{"formula": "ordered Ga₀.₅Al₀.₅N", "sg": "P3m1, No. 156", "xc": "SevenNet-l3i5 (machine-learned potential)", "formation enthalpy [eV/atom]": -0.98}
{"formula": "GaAlPSb", "sg": "Pmm2, No. 25", "xc": "SevenNet-0 (machine-learned potential)", "remark": "without LO-TO splitting", "top zone-centre optical mode [cm^-1]": 370}
{"formula": "Ir2Si", "sg": "P63/mmc", "case": "at 20 GPa", "xc": "PBEsol", "remark": "without LO-TO splitting", "top zone-centre optical mode [cm^-1]": 408}
{"formula": "Cu₂Sc₃GaO₈", "sg": "R-3m, No. 166", "case": "-3% biaxial strain parallel to (11-20)", "xc": "PBE", "mean density of states in a window of roughly ±0.4 eV centred on EF [states/eV per atom]": 0.456, "near-EF spin polarization [%]": -78.22, "largest local magnetic moment (spin contribution) [μB]": 0.595, "average in-plane stress (tensile positive) [GPa]": -6.040}
{"formula": "fluorite TiO₂", "xc": "SevenNet-0 (machine-learned potential)", "VRH shear modulus G [GPa]": 95.82, "modulus of elasticity (Hill average) [GPa]": 256.4, "elastic stiffness constant C11 [GPa]": 566.4, "elastic stiffness constant C12 [GPa]": 112.8, "elastic stiffness constant C44 [GPa]": 49.08, "ν (Hill average)": 0.338, "lab value": "TiO2 (rutile, P42/mnm): shear modulus = 111 GPa, Poisson's ratio = 0.29; TiO2 (tetragonal): Young's modulus = 283 GPa"}
{"formula": "BaSn3", "sg": "Pm-3m", "xc": "PBEsol", "softest optical mode frequency at q = 0 (negative if unstable) [cm^-1]": -56.90}
{"formula": "bütschliite K₂CaC₂O₆", "case": "-2% biaxial strain parallel to (10-10)", "xc": "PBE0@PBE", "calculated E_gap [eV]": 7.38}
{"formula": "Pd₃Nb₂Se₈", "sg": "Pbam, No. 55", "xc": "PBE", "remark": "doubtful", "reciprocal of the direction-averaged inverse hole effective mass [mₑ]": 0.819}